compound & symmetry & theory & remark & result \\
\hline
monoclinic YInI$_{6}$ & C2, #5 & rVV10 & without LO-TO splitting & top optical phonon 172 cm-1 \\
orthorhombic Ta$_{4}$GaTe$_{2}$Se$_{2}$S$_{4}$ & Imm2, #44 & r2SCAN & - & density of states within about 0.4 eV of the Fermi level 0.282 states/eV per atom \\